First-principles data

The band of the O-H stretch of hydrogen-bonded OH bonded to La and Si (the higher in wavenumber of 2 such; one mode per cell) at the reacting site before the step La-O-H* + Hf(NMe2)4 → La-O-Hf(NMe2)3* + HNMe2 (earlier: LaCp3 binds at O-H and loses Cp as CpH, then H2O replaces the grafted group's Cp with OH, releasing CpH (twice)) on α-cristobalite SiO₂(101) surface with 4.9 single silanol groups per nm² (1.6 nm² cell) was studied in r2SCAN+rVV10 (remark: other bonds also changed, which the equation doesn't show), where its mean length of the stretching bonds equals 0.988 Å, its Cartesian force constant between the bond's two atoms (along the bond) equals 37.7 eV/Å² and its hydrogen-bond length from H to O equals 1.81 Å.